Calculated properties

At the PBE+D3(BJ) level, a sheet of Hf2ZrS3Se3 (space group Cm) (1 layer) shows a computed E_gap of 0.6 eV. At the DFT-PBEsol level, AlZn (space group Pmma) shows a computed E_gap of 0.0 eV.